Computed values

At the DFT-r2SCAN level, the (110) surface of OsRuB4 [Pmm2] (7.3 Å film) shows a density of states within about 0.2 eV of the Fermi level of 0.278 states/eV per atom.

According to DFT-PBEsol, the (11-20) surface of W2CO [P3m1] (5.9 Å film) has a density of states within about 0.2 eV of the Fermi level of 0.403 states/eV per atom.

At the DFT-PBE level, ZrTi2N3 [#71] shows a density of states within about 0.2 eV of the Fermi level of 0.428 states/eV per atom.

According to DFT-PBE, Hf2Au [I4/mmm] has a density of states within about 0.2 eV of the Fermi level of 0.360 states/eV per atom and a mean Fermi velocity of 4.951 10⁵ m/s.

According to DFT (LDA), a (0 1 0)-oriented surface of TiNbMo2 [#44] (4.4 Å film) has a density of states within about 0.2 eV of the Fermi level of 1.288 states/eV per atom.

At the rev-vdW-DF2 level, a (1 1 0)-oriented surface of TiWRh2 [#123] (7.9 Å film) shows a density of states within about 0.2 eV of the Fermi level of 1.013 states/eV per atom.

At the revPBE level, a (0 1 0)-oriented surface of Y2AlSnSi2 [#12] (8.3 Å film) shows a density of states within about 0.2 eV of the Fermi level of 0.443 states/eV per atom.

According to DFT-PBEsol, the (11-20) surface of L11 CoPt [R-3m] (8.0 Å film) has a density of states within about 0.2 eV of the Fermi level of 1.288 states/eV per atom, a spin polarisation near the Fermi level of -66.45 % and a largest spin moment on one atom of 2.012 μB.

According to DFT-r2SCAN, Pd3Ag [#139] has a density of states within about 0.2 eV of the Fermi level of 1.167 states/eV per atom and a mean Fermi velocity of 2.752 10⁵ m/s.

According to DFT-r2SCAN, a (10-10)-oriented surface of VMoN2 [#194] (7.3 Å film) has a density of states within about 0.2 eV of the Fermi level of 0.472 states/eV per atom.

According to DFT-PBE, a (0 1 0)-oriented surface of MoPt2-type VPt2 (9.4 Å film) has a density of states within about 0.2 eV of the Fermi level of 1.157 states/eV per atom.

At the rev-vdW-DF2 level, a (0 1 0)-oriented surface of RuCuBC [#38] (3.5 Å film) shows a density of states within about 0.2 eV of the Fermi level of 0.803 states/eV per atom.

At the DFT-PBE level, the (11-20) surface of Pb2PF [R-3m] (6.2 Å film) shows a density of states within about 0.2 eV of the Fermi level of 0.287 states/eV per atom.

At the DFT-PBEsol level, the (010) surface of RhPbBi [Ima2] (6.7 Å film) shows a density of states within about 0.2 eV of the Fermi level of 0.426 states/eV per atom.

According to DFT-PBEsol, a (1 1 0)-oriented surface of vanadium metal (V) [#229] (12.6 Å film) has a density of states within about 0.2 eV of the Fermi level of 1.622 states/eV per atom.

According to DFT-PBE, a (1 0 0)-oriented surface of indium monobismuthide (InBi) [#129] (9.9 Å film) has a density of states within about 0.2 eV of the Fermi level of 0.415 states/eV per atom.

According to DFT-r2SCAN, a (0 0 1)-oriented surface of MnP-type rhodium monogermanide (9.7 Å film) has a density of states within about 0.2 eV of the Fermi level of 0.489 states/eV per atom.

According to PBE+D3, LaCuSb2 [#129] has a density of states within about 0.2 eV of the Fermi level of 0.307 states/eV per atom.

At the r2SCAN+D3(BJ) level, the (11-20) surface of ScGa3C3 [P-6m2] (3.4 Å film) shows a density of states within about 0.2 eV of the Fermi level of 0.453 states/eV per atom.

At the DFT (LDA) level, a (0 0 1)-oriented surface of rutile iridium(IV) oxide (4.7 Å film) shows a density of states within about 0.2 eV of the Fermi level of 1.037 states/eV per atom.

According to DFT-PBEsol, a (1 0 0)-oriented surface of Pd2Ni3 [#12] (11.2 Å film) has a density of states within about 0.2 eV of the Fermi level of 1.710 states/eV per atom, a spin polarisation near the Fermi level of -80.03 % and a largest spin moment on one atom of 0.879 μB.

At the vdW-DF-cx level, a (1 0 0)-oriented surface of Ag2Cd [#71] (9.1 Å film) shows a density of states within about 0.2 eV of the Fermi level of 0.352 states/eV per atom.

At the DFT-PBEsol level, an atomically thin sheet of zirconium(IV) telluride (ZrTe2) [#164] (3 layers) shows a density of states within about 0.2 eV of the Fermi level of 0.338 states/eV per atom.

At the DFT-r2SCAN level, a (1 0 0)-oriented surface of delta-dinickel silicide (7.5 Å film) shows a density of states within about 0.2 eV of the Fermi level of 0.613 states/eV per atom.

At the r2SCAN+rVV10 level, the (100) surface of IrNiGaBi [Pmn21] (7.8 Å film) shows a density of states within about 0.2 eV of the Fermi level of 0.508 states/eV per atom.

At the DFT-PBEsol level, the (111) surface of NiAg3 [Pm-3m] (9.0 Å film) (remark: doubtful) shows a density of states within about 0.2 eV of the Fermi level of 0.534 states/eV per atom.

At the DFT (LDA) level, a (0001)-oriented surface of ω-zirconium [#191] (14.5 Å film) shows a density of states within about 0.2 eV of the Fermi level of 1.127 states/eV per atom.

At the DFT-PBE level, a (1 1 0)-oriented surface of FeNi2 [#139] (3.6 Å film) shows a density of states within about 0.2 eV of the Fermi level of 1.171 states/eV per atom and a largest spin moment on one atom of 2.982 μB.

According to DFT (LDA), the (110) surface of VCo2Sn [Fm-3m] (4.2 Å film) has a density of states within about 0.2 eV of the Fermi level of 1.331 states/eV per atom and a largest spin moment on one atom of 0.000 μB.

At the DFT-r2SCAN level, the (11-20) surface of HfZrC2 [P-6m2] (10.0 Å film) shows a density of states within about 0.2 eV of the Fermi level of 0.364 states/eV per atom.

According to DFT-PBEsol, AlB2-type HfB2 [P6/mmm] has a density of states within about 0.2 eV of the Fermi level of 0.100 states/eV per atom.

At the DFT-PBE level, MnFe2 [#69] shows a density of states within about 0.2 eV of the Fermi level of 1.094 states/eV per atom, a mean Fermi velocity of 3.090 10⁵ m/s, a spin polarisation near the Fermi level of 47.87 % and a largest spin moment on one atom of 2.137 μB.